We ran the study of a defect (r2SCAN+rVV10, against HSE06's band edges) on interstitial H in InSeS [P21/c] and found that its defect's formation energy in mid-gap, under the growth that favours it is 0.74 eV. We ran the study of a defect (r2SCAN+rVV10, against HSE06's band edges) on a Ca_K center in Cs3KAu2Br2 [P4/mmm] and found that its defect's formation energy in mid-gap, under the growth that favours it is 0.08 eV. When a H_i center in PbZrI6 [P-31c] is calculated with the study of a defect (r2SCAN+rVV10, against HSE06's band edges), the defect's formation energy in mid-gap, under the growth that favours it is 1.74 eV and the formation energy of interstitial H⁺ at the valence-band top is 0.45 eV. We ran the study of a defect (r2SCAN+rVV10, against HSE06's band edges) on a N_O center in Li2NdCuOSeS [P4/nmm] and found that its defect's formation energy in mid-gap, under the growth that favours it is 2.13 eV. When an As_Se center in AgCd2AlSe4 [I-42m] is calculated with the study of a defect (r2SCAN+rVV10, against HSE06's band edges, with one trapped carrier's self-interaction removed), the defect's formation energy in mid-gap, under the growth that favours it is 1.40 eV. We ran the study of a defect (r2SCAN, against HSE06's band edges) on a Ni_Cu center in chalcopyrite CuBSe2 [I-42d] and found that its defect's formation energy in mid-gap, under the growth that favours it is 0.71 eV. When a F_i center in Mg5Zn2O7 [C2/m] is calculated with the study of a defect (r2SCAN, against HSE06's band edges), the defect's formation energy in mid-gap, under the growth that favours it is 4.59 eV and the mid-gap cost of interstitial F from its element is 1.26 eV. We ran the study of a defect (r2SCAN+rVV10, against HSE06's band edges) on a Va_Te center in RbBa2YTe4 [Cmmm] and found that its defect's formation energy in mid-gap, under the growth that favours it is 0.12 eV. When a H_i center in BaAgTeF [P4/nmm] is calculated with the study of a defect (r2SCAN+rVV10, against HSE06's band edges), the defect's formation energy in mid-gap, under the growth that favours it is 2.28 eV and the formation energy of interstitial H⁺ at the valence-band top is 1.31 eV. When a Be_B center in BiAl(BO3)2 [R-3] is calculated with the study of a defect (r2SCAN, against HSE06's band edges, with one trapped carrier's self-interaction removed), the defect's formation energy in mid-gap, under the growth that favours it is 0.20 eV. When a Li_Mg center in olivine-type Mg2SiSe4 is calculated with the study of a defect (r2SCAN+rVV10, against HSE06's band edges, with one trapped carrier's self-interaction removed), the defect's formation energy in mid-gap, under the growth that favours it is -0.29 eV. We ran the study of a defect (r2SCAN+rVV10, against HSE06's band edges) on Si on Al's site in InAlO3 [Pnma] and found that its defect's formation energy in mid-gap, under the growth that favours it is -0.97 eV. When a Hf_Ta center in Ag3TaS4 [P-43m] is calculated with the study of a defect (r2SCAN, against HSE06's band edges), the defect's formation energy in mid-gap, under the growth that favours it is 0.52 eV. When a Cd_In center in InGa2Te3 [C2/m] is calculated with the study of a defect (r2SCAN+rVV10, against HSE06's band edges), the defect's formation energy in mid-gap, under the growth that favours it is 0.41 eV. When a Cu_Zn center in Zn3As2Se6 [I-43m] is calculated with the study of a defect (r2SCAN+rVV10, against HSE06's band edges, with one trapped carrier's self-interaction removed), the defect's formation energy in mid-gap, under the growth that favours it is 0.18 eV. We ran the study of a defect (r2SCAN+rVV10, against HSE06's band edges) on a H_i center in Zn2RuCl6 [C2/m] and found that its defect's formation energy in mid-gap, under the growth that favours it is 2.03 eV.